When WIr$_{3}$O$_{8}$ (R$\bar{3}$, rhombohedral) is calculated with SOGGA, the electronic DOS in a window of about ±0.4 eV centered on the Fermi energy is 0.327 states/eV per atom.

When MgZr$_{2}$N (C2/m, monoclinic) is calculated with LDA, the electronic DOS in a window of about ±0.4 eV centered on the Fermi energy is 0.605 states/eV per atom.